| Crystal | System | Functional | Remark | Quadrupole coupling C_Q of ⁶⁷Zn [MHz] |
|---|---|---|---|---|
| amorphous In-Ga-Zn oxide (In:Ga:Zn = 1:3:6) | Zn atom (bonded to 4 O; 3.40 Å from the defect) at interstitial H (charge -1; as a hydroxyl; nearest metals Zn at 2.5 Å, Zn at 2.6 Å, In at 2.7 Å, In at 2.8 Å and In at 3.1 Å) | HSE06 on r2SCAN geometries | such values missed their lab check; a learned potential made the glass; metals trap two of the electrons, and in HSE06 such forms are almost never as stable as charge +1 | -17.7 |
| amorphous indium-zinc oxide (1:3 In:Zn) | Zn atom (bonded to 4 O; 3.74 Å from the defect) at interstitial H (charge +1; as a hydroxyl; nearest metals Zn at 2.3 Å, Zn at 2.5 Å, Zn at 2.5 Å, Zn at 2.5 Å and In at 2.6 Å) | HSE06 on r2SCAN geometries | such values missed their lab check; a learned potential made the glass | 13.7 |